DFT results

Fm-3m Al(100) on F-43m BeTe(100), fit 2 was studied in r²SCAN+rVV10, where its shortest nearest-neighbour distance across the interface equals 2.53 Å and its interface dipole (ID) equals -0.765 eV. MgGeN<sub>2</sub>(100) with an Al(111) overlayer was studied in r²SCAN+rVV10, where its shortest nearest-neighbour distance across the interface equals 1.85 Å and its interface dipole (ID) equals 0.288 eV. Within r²SCAN+rVV10, Fm-3m CaF2(110) on P3221 SiO2(10-10) is found to have a shortest nearest-neighbour distance across the interface of 1.60 Å. Within r²SCAN+rVV10, Imm2 Cu2GeTe3(121) on Fm-3m Li3Sb(111) is found to have a shortest nearest-neighbour distance across the interface of 2.61 Å and an interface dipole (ID) of 1.56 eV. Li<sub>3</sub>As(0001) with a Cr<sub>5</sub>B<sub>3</sub>(112) overlayer was studied in r²SCAN+rVV10, where its shortest nearest-neighbour distance across the interface equals 2.11 Å and its interface dipole (ID) equals 2.00 eV. Within r²SCAN+rVV10, cubic CuI(110) with a MnSb(10-10) overlayer is found to have a shortest nearest-neighbour distance across the interface of 2.51 Å and an interface dipole (ID) of 0.142 eV. Within r²SCAN+rVV10, BeTe(100) with a WN(10-12) overlayer is found to have a shortest nearest-neighbour distance across the interface of 2.43 Å and an interface dipole (ID) of 0.0245 eV. SiO<sub>2</sub>(100) [P4<sub>1</sub>2<sub>1</sub>2] with a Li<sub>2</sub>ZrF<sub>6</sub>(10-10) overlayer was studied in r²SCAN+rVV10, where its shortest nearest-neighbour distance across the interface equals 1.67 Å. Within r²SCAN+rVV10, CaS(100) with an YP(100) overlayer, lattice match 2 is found to have a shortest nearest-neighbour distance across the interface of 3.03 Å and an interface dipole (ID) of 0.408 eV. Within r²SCAN+rVV10, ZnTe(110) with a Hf<sub>3</sub>Al<sub>3</sub>C<sub>5</sub>(0001) overlayer is found to have a shortest nearest-neighbour distance across the interface of 2.42 Å and an interface dipole (ID) of -1.35 eV. P6222 NbGe2(10-10) on F-43m AlP(110) was studied in r²SCAN+rVV10, where its shortest nearest-neighbour distance across the interface equals 2.39 Å and its interface dipole (ID) equals -0.984 eV. P63/mmc Co(0001) on P21/m V2O5(001) was studied in r²SCAN+rVV10, where its shortest nearest-neighbour distance across the interface equals 1.87 Å and its interface dipole (ID) equals -2.06 eV. MgO(100) with an Y<sub>5</sub>Si<sub>3</sub>(10-10) overlayer was studied in r²SCAN+rVV10, where its shortest nearest-neighbour distance across the interface equals 2.30 Å and its interface dipole (ID) equals 1.01 eV. Cmcm Pd3Te2(010) on Fd-3m MgAl2O4(110) was studied in r²SCAN+rVV10, where its shortest nearest-neighbour distance across the interface equals 2.19 Å and its interface dipole (ID) equals 0.393 eV. Within r²SCAN+rVV10, Ba<sub>2</sub>SnO<sub>4</sub>(001) with an Au(100) overlayer is found to have a shortest nearest-neighbour distance across the interface of 2.65 Å and an interface dipole (ID) of 2.35 eV. Within r²SCAN+rVV10, GaF<sub>3</sub>(01-12) with a Mo<sub>2</sub>C(010) overlayer is found to have a shortest nearest-neighbour distance across the interface of 2.07 Å and an interface dipole (ID) of -3.22 eV.